First-principles data

We ran HSE06 on the (01-12) surface plane of rhombohedral Ca4PtO6 (R-3c, No. 167) (outermost layer half a plane of O, subsurface half a plane of PtO and Ca, from the bulk band edges) and found that its valence band maximum below the vacuum level is 5.75 eV. When the (10-1) surface plane of monoclinic BaSb2B4O12 (C2/c, No. 15) (outermost layer half a plane of O, subsurface half a plane of O, B, half a plane of O, O, O, half a plane of O and B) is calculated with r2SCAN, the E_SS − E_V (filled surface states) is 1.09 eV, the bulk CBM minus lowest unoccupied surface-state energy is 0.30 eV and the isotropic surface stress f (tensile positive) is 2.5 N/m.